DFT results

abstraction reaction TiCl4 + GeH3 → TiCl3 + GeH3Cl in the gas phase by ωB97X-D3(BJ) -> r(Ti–Cl) of the reacting bond in the first reactant 2.16 Å, MBO of the reacting Ti–Cl bond in reactant 1 1.20, q(Ti) (Hirshfeld, reactant 1) 0.42 e